{"compound": "tetragonal La2Sc4InGa5", "space_group": "I4/mmm, no. 139", "method": "PET-OMat-S (machine-learned potential)", "E_f [eV/atom]": -0.5}
{"compound": "KTlPb2Cl6", "space_group": "R3", "method": "AM05", "E_f [eV/atom]": -1.3}
{"compound": "triclinic SnPbCl4", "space_group": "P-1, no. 2", "method": "SevenNet-l3i5 (machine-learned potential)", "E_f [eV/atom]": -1.1}
{"compound": "hexagonal CuCo5", "space_group": "P-62m, no. 189", "method": "PET-OMat-S (machine-learned potential)", "E_f [eV/atom]": 0.1}
{"compound": "orthorhombic In4AlP4As", "space_group": "Imm2, no. 44", "method": "PET-OMAD-S (machine-learned potential)", "E_f [eV/atom]": -0.3}
{"compound": "hexagonal NaTaSe2", "space_group": "P-6m2, no. 187", "method": "LDA", "E_f [eV/atom]": -1.0}
{"compound": "monoclinic Ge2SnS4", "space_group": "C2/m, no. 12", "method": "MS1", "E_f [eV/atom]": -0.2}
{"compound": "cubic ZrPdAuZn", "space_group": "F-43m, no. 216", "method": "AM05", "E_f [eV/atom]": -0.6}
{"compound": "tetragonal Mg4Cu4As3P", "space_group": "I4mm, no. 107", "method": "MACE-MPA-0 (machine-learned potential)", "E_f [eV/atom]": -0.4}
{"compound": "orthorhombic BeZnS2", "space_group": "Pmn21, no. 31", "method": "PET-OMat-S+D3(BJ) (machine-learned potential)", "E_f [eV/atom]": -1.0}
{"compound": "monoclinic LaAlSeS", "space_group": "Pm, no. 6", "method": "HSE06", "E_f [eV/atom]": -1.6}
{"compound": "tetragonal Zr2TiAu", "space_group": "P4/mmm, no. 123", "method": "SOGGA", "E_f [eV/atom]": -0.3}